Calculated properties

| Formula | Symmetry | System | Functional | Result |
|---|---|---|---|---|
| WTaSi₄ | C2/m | niobium-for-tungsten substitution (NbW), Nb doping level: 16.7% | PBEsol | density of states within about 0.4 eV of the Fermi level 0.247 states/eV per atom |
| RuFe₂Mn₃As₃ | Amm2 | - | PBE | density of states within about 0.4 eV of the Fermi level 0.562 states/eV per atom; spin polarisation near the Fermi level -35.60 %; largest spin moment on one atom 3.160 μB |